{"compound": "Ca5Zn2Bi", "space_group": "I4/mcm", "method": "r²SCAN", "elastic modulus c11 [GPa]": 49.9, "elastic modulus c12 [GPa]": 19.8, "elastic modulus c13 [GPa]": 27.3, "elastic modulus c33 [GPa]": 35.3, "elastic modulus c44 [GPa]": 24.8, "elastic modulus c66 [GPa]": 14.5}
{"compound": "ReP3", "space_group": "Pnma", "method": "r²SCAN", "elastic modulus c44 [GPa]": 169, "elastic modulus c55 [GPa]": 165, "elastic modulus c66 [GPa]": 101}
{"compound": "Ti6WCo5", "space_group": "Immm", "method": "r²SCAN", "elastic modulus c44 [GPa]": 81.7, "elastic modulus c55 [GPa]": 94.2, "elastic modulus c66 [GPa]": 82.3}
{"compound": "Pt2Cu3Zn4", "space_group": "C2/m", "method": "r²SCAN", "elastic modulus c11 [GPa]": 234, "elastic modulus c12 [GPa]": 146, "elastic modulus c13 [GPa]": 113, "elastic modulus c22 [GPa]": 205, "elastic modulus c23 [GPa]": 139, "elastic modulus c33 [GPa]": 230}
{"compound": "MgCdGe2P4", "space_group": "I-4", "method": "r²SCAN", "elastic modulus c16 [GPa]": -0.9}
{"compound": "TiCoIrAl", "space_group": "F-43m", "method": "r²SCAN", "elastic modulus c11 [GPa]": 310, "elastic modulus c12 [GPa]": 160, "elastic modulus c44 [GPa]": 137}
{"compound": "Ag2ReCl6", "space_group": "R-3", "method": "r2SCAN+rVV10", "elastic modulus c11 [GPa]": 41.6, "elastic modulus c12 [GPa]": 28.0, "elastic modulus c13 [GPa]": 20.0, "elastic modulus c33 [GPa]": 37.7, "elastic modulus c44 [GPa]": 9.7, "elastic modulus c14 [GPa]": 0.8}
{"compound": "MgMoO4", "space_group": "C2/c", "method": "r2SCAN+rVV10", "elastic modulus c44 [GPa]": 35.7, "elastic modulus c55 [GPa]": 71.9, "elastic modulus c66 [GPa]": 37.4, "elastic modulus c15 [GPa]": 4.1, "elastic modulus c25 [GPa]": 3.4, "elastic modulus c35 [GPa]": -4.4}
{"compound": "Al(TeO3)F", "space_group": "P21/c", "method": "r²SCAN", "elastic modulus c11 [GPa]": 119, "elastic modulus c12 [GPa]": 42.6, "elastic modulus c13 [GPa]": 64.6, "elastic modulus c22 [GPa]": 148, "elastic modulus c23 [GPa]": 61.3, "elastic modulus c33 [GPa]": 257}
{"compound": "Cs4PtP2S8", "space_group": "P-1", "method": "r2SCAN+rVV10", "elastic modulus c44 [GPa]": 8.4, "elastic modulus c55 [GPa]": 7.6, "elastic modulus c66 [GPa]": 6.6, "elastic modulus c14 [GPa]": -1.6, "elastic modulus c15 [GPa]": 0.4, "elastic modulus c16 [GPa]": -3.6}
{"compound": "TaWSeS3", "space_group": "Pm", "method": "r2SCAN+rVV10", "elastic modulus c11 [GPa]": 219, "elastic modulus c12 [GPa]": 56.8, "elastic modulus c13 [GPa]": 8.9, "elastic modulus c22 [GPa]": 222, "elastic modulus c23 [GPa]": 8.2, "elastic modulus c33 [GPa]": 50.7}
{"compound": "PtSnSe4", "space_group": "P2/m", "method": "r2SCAN+rVV10", "elastic modulus c44 [GPa]": 9.3, "elastic modulus c55 [GPa]": 16.2, "elastic modulus c66 [GPa]": 50.2, "elastic modulus c15 [GPa]": 7.5, "elastic modulus c25 [GPa]": -7.4, "elastic modulus c35 [GPa]": 1.5}
{"compound": "MgTi5N6", "space_group": "C2/m", "method": "r²SCAN", "elastic modulus c44 [GPa]": 205, "elastic modulus c55 [GPa]": 204, "elastic modulus c66 [GPa]": 202, "elastic modulus c15 [GPa]": -10.0, "elastic modulus c25 [GPa]": 16.4, "elastic modulus c35 [GPa]": -0.3}
{"compound": "Mg5Sn2", "space_group": "Ibam", "method": "r²SCAN", "elastic modulus c44 [GPa]": 20.7, "elastic modulus c55 [GPa]": 9.1, "elastic modulus c66 [GPa]": 10.9}
{"compound": "Ca8N5", "space_group": "F-43m", "method": "r²SCAN", "elastic modulus c11 [GPa]": 77.0, "elastic modulus c12 [GPa]": 47.7, "elastic modulus c44 [GPa]": 37.3}
{"compound": "6R-PbI2", "space_group": "R-3m", "method": "r2SCAN+rVV10", "elastic modulus c11 [GPa]": 25.7, "elastic modulus c12 [GPa]": 10.5, "elastic modulus c13 [GPa]": 9.4, "elastic modulus c33 [GPa]": 19.3, "elastic modulus c44 [GPa]": 5.7, "elastic modulus c14 [GPa]": -0.3}
{"compound": "Zr2CuP", "space_group": "P21/m", "method": "r²SCAN", "elastic modulus c44 [GPa]": 126, "elastic modulus c55 [GPa]": 85.8, "elastic modulus c66 [GPa]": 96.6, "elastic modulus c15 [GPa]": -7.4, "elastic modulus c25 [GPa]": 8.6, "elastic modulus c35 [GPa]": -13.7}
{"compound": "LaYPd4In2", "space_group": "P-6m2", "method": "r²SCAN", "elastic modulus c11 [GPa]": 155, "elastic modulus c12 [GPa]": 88.4, "elastic modulus c13 [GPa]": 68.8, "elastic modulus c33 [GPa]": 131, "elastic modulus c44 [GPa]": 30.3}
{"compound": "BiAlBr6", "space_group": "P-1", "method": "r2SCAN+rVV10", "elastic modulus c11 [GPa]": 19.5, "elastic modulus c12 [GPa]": 7.9, "elastic modulus c13 [GPa]": 8.5, "elastic modulus c22 [GPa]": 23.2, "elastic modulus c23 [GPa]": 7.5, "elastic modulus c33 [GPa]": 29.6}
{"compound": "Ru(Se2O5)(SeO4)", "space_group": "Cc", "method": "r²SCAN", "elastic modulus c46 [GPa]": -10.9}
{"compound": "Tm2(C2O4)3·6H2O", "space_group": "P-1", "method": "r2SCAN+rVV10", "elastic modulus c44 [GPa]": 14.0, "elastic modulus c55 [GPa]": 25.8, "elastic modulus c66 [GPa]": 27.9, "elastic modulus c14 [GPa]": -4.3, "elastic modulus c15 [GPa]": -2.1, "elastic modulus c16 [GPa]": 15.1}
{"compound": "Lu3Cu4Si4", "space_group": "Immm", "method": "r²SCAN", "elastic modulus c11 [GPa]": 238, "elastic modulus c12 [GPa]": 77.6, "elastic modulus c13 [GPa]": 56.6, "elastic modulus c22 [GPa]": 222, "elastic modulus c23 [GPa]": 60.8, "elastic modulus c33 [GPa]": 247}
{"compound": "C18H38Cl4CrO4Zn2", "space_group": "P-1", "method": "r2SCAN+rVV10", "elastic modulus c11 [GPa]": 22.8, "elastic modulus c12 [GPa]": 10.0, "elastic modulus c13 [GPa]": 6.7, "elastic modulus c22 [GPa]": 22.9, "elastic modulus c23 [GPa]": 6.8, "elastic modulus c33 [GPa]": 23.7}
{"compound": "SrLa2O4", "space_group": "Fd-3m", "method": "r²SCAN", "elastic modulus c11 [GPa]": 125, "elastic modulus c12 [GPa]": 79.1, "elastic modulus c44 [GPa]": 40.8}